compound; space group; case; functional; remark; work function φ [eV]
Ta₂ZrHfSi₂; -; film with its surfaces parallel to the (100) planes, about 8 Å thick, with Ti for the outermost Ta; HISS; -; 4.06
orthorhombic GaTi₂(001) surface; Cmcm; 4.5 Å film; DFT (LDA); -; 4.49
hexagonal CoRu₃(101̄0) surface; P6₃/mmc; 9.1 Å film; DFT (r2SCAN); doubtful; 4.79
Ba5CaMg4; P4/mmm; (101) surface, 12.6 Å film; DFT (LDA); -; 1.43
Ir2O2F3; C2/c; (001) surface, 13.6 Å film; BEEF-vdW; -; 6.32
CaPtAl2; R3m; (11-20) surface, 10.8 Å film; DFT (r2SCAN); -; 3.95
tetragonal Ca₄Sr₃(101) surface; I4/mmm; 9.0 Å film; DFT (PBEsol); -; 2.71
YRuRhSn; F-43m; (110) surface, 6.9 Å film; DFT (PBEsol); -; 3.84
TaZrTiSe₆; -; Sn at the Ti position in a sheet, 1 in 4; DFT (PBEsol); -; 5.11
tetragonal Ru₅TaSi₄(110) surface; P4/mmm; 6.2 Å film; DFT (r2SCAN); -; 4.79
cubic InTi₃(110) surface; Fm3̄m; 6.9 Å film; DFT (PBEsol); doubtful: the cell's symmetry or starting geometry may have kept it from a lower structure; 4.29
Ca8Mg2Rh; C2/m; (001) surface, 20.1 Å film; DFT (PBEsol); -; 2.91